Simulation summary

According to r2SCAN+U, CeBr2Cl (P21/m) has a volume per atom of 29.5 Å^3/atom.

At the DFT-r2SCAN level, HfPd2Ag (P4/mmm) shows a shear modulus of 57.3 GPa, a Young modulus of 153 GPa, a lateral contraction ratio ν of 0.34, a mass density of 12.3 g cm⁻³, a bulk modulus of elasticity of 158 GPa and an A^U of 1.6.